r2SCAN run on trigonal W2CO2 (P3m1, no. 156) finished: total magnetic moment per atom = 0.00 μ_B/atom
r2SCAN+rVV10 run on Ba4ZnN3F (I4mm) finished: total magnetic moment per atom = 0.00 μ_B/atom